| Formula | Case | Theory | Remark | Stable charge q for EV ≤ EF ≤ EC of Si [e] |
|---|---|---|---|---|
| regular Si-Si bond with added 2 F near the interface of nitrided SiO2 on Si(001) | 1.2 angstroms inside the silicon from interface 1 | HISS | one site in one model; shallow levels aren't counted | 0.00 |